Within DFT (PBEsol), PbBe3S3Se (Pmm2) is found to have a volume of 18.6 Å³ per atom.
Within DFT (PBEsol), CaCd₄O₈Sr₃ (Pm, No. 6) is found to have a volume of 14.6 Å³ per atom.
Within HSE06 hybrid DFT, AgAlCuInTe₄ (I4̄, No. 82) is found to have a volume of 30.7 Å³ per atom.
Within HSE06 hybrid DFT, Pb7SnS6Se2 (P2/m) (+1.5% biaxial strain in the (100) plane) is found to have a volume of 27.5 Å³ per atom.